According to r2SCAN+U, harmonic, LiNbO3-type ZnTiO3 (R3c) (element: Zn) has a root-mean-square displacement of Zn along one axis at 298 K by r2SCAN+U of 0.083 Å.